Calculated properties

compound & space group & case & functional & remark & net spin magnetisation per cell [Bohr magnetons] & maximum site-projected spin moment [Bohr magnetons] \\
\hline
Cs₂RbTiF₆ & No. 87 & Cl_F (6-fold site), 1 in 18 & DFT-r2SCAN & - & 3 & 0.801 \\
K₂MgH₄Cr₂O₁₀ & No. 2 & As_O (site 3 of 5), 1 in 20 & DFT-PBEsol & - & 1 & 0.212 \\
Pb₃SnSe₄ & No. 65 & Bi_Pb (site 2 of 2), 16.7% Bi & DFT-HSE06 & doubtful & 0.000 & 0.000 \\
Cu₈Ge & No. 139 & Co_Cu (next to 10 Cu and 2 Ge), 1 in 24 & DFT-r2SCAN & doubtful & 1.853 & 1.825 \\